## monoclinic Hf0.5Zr0.5O2 of space group P21/c doped with Sc at a 6.25% cation-site fraction and F at a 3.12% anion-site fraction, zero pressure, one Hf15Zr15Sc2O62F2 SQS
HSE06 on r2SCAN+rVV10 geometries results
remark: not checked against measurements
energy relative to the polar orthorhombic Pca2_1 phase: -64.4 meV per formula unit

## Er:HfO2 in the antipolar Pbca phase, 12.5 cation% Er, with compensating V_O on 3.12% of O sites, zero pressure, one Hf28Er4O62 SQS
r2SCAN+rVV10 results
remark: not checked against measurements
energy relative to the polar orthorhombic Pca2_1 phase: -5.1 meV per formula unit

## antipolar o-HfO2 (Pbca) with 3.12% of cation sites occupied by Gd and 3.12% by Ta, zero pressure, one Hf30GdTaO64 SQS
DFT-LDA results
remark: not checked against measurements
energy relative to the polar orthorhombic Pca2_1 phase: -19.0 meV per formula unit

## P21/c HfO2 with 6.25% of the cations replaced by Nd, charge-balanced by O vacancies at 1.56% site concentration, zero pressure, one Hf30Nd2O63 SQS
r2SCAN+rVV10 results
remark: not checked against measurements
energy relative to the polar orthorhombic Pca2_1 phase: -21.0 meV per formula unit

## Pbcn-Hf0.5Zr0.5O2 containing 3.12 at.% Ga (cation basis) and 1.56 at.% F (anion basis), zero pressure, one Zr16Hf15GaO63F SQS
r2SCAN+rVV10 results
remark: not checked against measurements
energy relative to the polar orthorhombic Pca2_1 phase: 78.4 meV per formula unit

## tetragonal (P42/nmc) HfO2 with Ce on 25% of the cation sites, stress-free, one quasi-random Hf24Ce8O64 cell
r2SCAN+rVV10 results
remark: this method missed its lab check; the tetragonal cell is distorted, and is tetragonal only on average
energy relative to the polar orthorhombic Pca2_1 phase: 14.8 meV per formula unit

## tetragonal P42/nmc ZrO2 with Sn substituting 25% of the cations, zero pressure, one Zr24Sn8O64 SQS
GGA-PBEsol results
remark: the same calculation in r2SCAN+rVV10 missed its lab check; the tetragonal cell is distorted, and is tetragonal only on average
energy relative to the polar orthorhombic Pca2_1 phase: 12.6 meV per formula unit

## P21/c ZrO2 with 3.12% of the cations replaced by Pb, charge-balanced by O vacancies at 1.56% site concentration, zero pressure, one Zr31PbO63 SQS
HSE06 on r2SCAN+rVV10 geometries results
remark: not checked against measurements
energy relative to the polar orthorhombic Pca2_1 phase: -45.2 meV per formula unit

## P21/c ZrO2 co-doped with 6.25% Ga and 6.25% Sc on the cation sublattice, charge-compensated by vacancies on 3.12% of O sites, zero pressure, one Zr28Ga2Sc2O62 SQS
HSE06 on r2SCAN+rVV10 geometries results
remark: not checked against measurements; the polar phase is strongly distorted
energy relative to the polar orthorhombic Pca2_1 phase: -54.2 meV per formula unit

## Pbcn-phase HfO2 with Te substituting 3.12% of the cations, zero pressure, one Hf31TeO64 SQS
HSE06 on r2SCAN+rVV10 geometries results
remark: not checked against measurements
energy relative to the polar orthorhombic Pca2_1 phase: 2.3 meV per formula unit

## P21/c monoclinic phase of ZrO2 with Gd dopants on 12.5% of cation sites and Ta co-dopants on 12.5%, zero pressure, one Zr24Gd4Ta4O64 SQS
GGA-PBEsol results
remark: not checked against measurements
energy relative to the polar orthorhombic Pca2_1 phase: -31.3 meV per formula unit

## P21/c monoclinic phase of HfO2 with Sc dopants on 3.12% of cation sites and Nb co-dopants on 3.12%, zero pressure, one Hf30ScNbO64 SQS
GGA-PBEsol results
remark: not checked against measurements
energy relative to the polar orthorhombic Pca2_1 phase: -61.3 meV per formula unit

## P21/c HfO2 with 3.12% of the cations replaced by Ca, charge-balanced by O vacancies at 1.56% site concentration, zero pressure, one Hf31CaO63 SQS
r²SCAN results
remark: not checked against measurements
energy relative to the polar orthorhombic Pca2_1 phase: -55.5 meV per formula unit

## (In, Ta)-codoped t-Hf0.5Zr0.5O2 (P42/nmc) with dopants on 6.25% and 6.25% of cation sites, respectively, zero pressure, one Hf14Zr14In2Ta2O64 SQS
r²SCAN results
remark: the same calculation in r2SCAN+rVV10 missed its lab check
energy relative to the polar orthorhombic Pca2_1 phase: 52.8 meV per formula unit

## t-ZrO2:Ba (P42/nmc) with 9.38% Ba on the cation sublattice and 4.69% charge-compensating V_O on the O sublattice, zero pressure, one Zr29Ba3O61 SQS
r2SCAN+rVV10 results
remark: this method missed its lab check; the polar phase is strongly distorted; the tetragonal cell is distorted, and is tetragonal only on average
energy relative to the polar orthorhombic Pca2_1 phase: -53.4 meV per formula unit

## tetragonal (P42/nmc) HfO2 with Zr on 25% of the cation sites, with the dopants filling adjacent cation planes in turn, normal to the polar phase's a axis, stress-free, Hf24Zr8O64 cell
r2SCAN+rVV10 results
remark: this method missed its lab check
energy relative to the polar orthorhombic Pca2_1 phase: 67.9 meV per formula unit

## antipolar Hf0.5Zr0.5O2 (orthorhombic, Pbca, No. 61) with site occupancies of 6.25% Gd (cation) and 3.12% F (anion), zero pressure, one Hf15Zr15Gd2O62F2 SQS
r2SCAN+rVV10 results
remark: not checked against measurements
energy relative to the polar orthorhombic Pca2_1 phase: -13.9 meV per formula unit

## antipolar orthorhombic (Pbca) Hf0.5Zr0.5O2 with Y on 12.5% of the cation sites and Nb on 12.5% of the cation sites, stress-free, one quasi-random Hf12Zr12Y4Nb4O64 cell
DFT-LDA results
remark: not checked against measurements
energy relative to the polar orthorhombic Pca2_1 phase: -13.2 meV per formula unit

## non-polar orthorhombic (Pbcn) Hf0.5Zr0.5O2 with Mo on 12.5% of the cation sites and compensating vacancies on 6.25% of the cation sites, stress-free, one quasi-random Zr14Hf12Mo4O64 cell
r2SCAN+rVV10 results
remark: not checked against measurements
energy relative to the polar orthorhombic Pca2_1 phase: -11.0 meV per formula unit

## t-ZrO2:Bi (P42/nmc) with 6.25% Bi on the cation sublattice and 1.56% charge-compensating V_O on the O sublattice, zero pressure, one Zr30Bi2O63 SQS
DFT-LDA results
remark: the same calculation in r2SCAN+rVV10 missed its lab check
energy relative to the polar orthorhombic Pca2_1 phase: -5.3 meV per formula unit

## antipolar o-Hf0.5Zr0.5O2 (Pbca) with 3.12% of cation sites occupied by Sc and 3.12% by Ta, zero pressure, one Hf15Zr15ScTaO64 SQS
HSE06 on r2SCAN+rVV10 geometries results
remark: not checked against measurements
energy relative to the polar orthorhombic Pca2_1 phase: -10.3 meV per formula unit

## P21/c monoclinic phase of HfO2 with In dopants on 6.25% of cation sites and Nb co-dopants on 6.25%, zero pressure, one Hf28In2Nb2O64 SQS
r²SCAN results
remark: not checked against measurements
energy relative to the polar orthorhombic Pca2_1 phase: -53.3 meV per formula unit

## orthorhombic antipolar Hf0.5Zr0.5O2 (space group No. 61, Pbca) containing germanium on 18.8% of its cation sites, zero pressure, one Hf13Zr13Ge6O64 SQS
DFT-LDA results
remark: not checked against measurements; the polar phase is strongly distorted
energy relative to the polar orthorhombic Pca2_1 phase: 51.2 meV per formula unit

## monoclinic (P21/c) Hf0.5Zr0.5O2 with Be on 3.12% of the cation sites and compensating vacancies on 1.56% of the O sites, stress-free, one quasi-random Zr16Hf15BeO63 cell
HSE06 on r2SCAN+rVV10 geometries results
remark: not checked against measurements
energy relative to the polar orthorhombic Pca2_1 phase: -64.5 meV per formula unit